Simulation summary

1. Ag (001) in contact with tetragonal zirconia-type ZrO2 (001): r2SCAN+rVV10 (remark: this method failed a lab check: a work of adhesion's change between two substrates) interface separation energy 0.72 J m-2, adhesion work (no more than twice the surface energy of the metal) 0.72 J m-2, contact angle θ 116 degrees; vs observed: Ag on ZrO2: work of adhesion 0.43 J/m² (liquid metal)
2. WC (11-20)/Ba2TiSi2O8 (100): r2SCAN+rVV10 (remark: this method failed a lab check: work of separation) work of separation per unit area 1.47 J m-2